Simulation summary

At the DFT-r2SCAN level, C diffusion along the coincidence interface of Mo(110) with Ru(0001) (matched at 15:16 surface cells, rotated by 24.7°, Ru strained by 3% and 0.9%) (remark: this method missed its lab check; an idealized interface) shows a diffusion activation energy along [-111], including any defect formation of 1.64 eV, a diffusion activation energy along [1-12], including any defect formation of 1.64 eV, an activation energy difference relative to bulk diffusion, along the easiest direction of 0.32 eV and an effective boundary activation energy with segregation, Q_gb + E_seg, minus the bulk activation energy (lowest-Q direction) of -0.92 eV.